| compound | symmetry | theory | result |
|---|---|---|---|
| ScTi | Pmmn | r2SCAN meta-GGA | average volume per atom 20.9 Å³ per atom |
| YbBe₂H₆ | P1̄ | r2SCAN meta-GGA | minimum beryllium–hydrogen bond distance d_min 1.40 Å; minimum ytterbium–hydrogen bond distance d_min 2.22 Å |